| Crystal | Space group | Theory | Result |
|---|---|---|---|
| CrNbGe | Pnma | DFT (r2SCAN) | mean combined spin moment of each Cr atom and the polarization it induces 2.51 Bohr magnetons |
| CuSc2InS4 | Cmcm | DFT (r2SCAN) | number of electrons in occupied 3p states per S atom 4.8; band center ε_3p − E_VBM of occupied S states -3.99 eV |
| RhCdF6 | R-3 | DFT (r2SCAN) | Rh magnetic moment 0.58 Bohr magnetons; F magnetic moment 0.04 Bohr magnetons |
| half-Heusler MgCuBi | F-43m | hybrid DFT (HSE06) | calculated E_g 0.00 eV |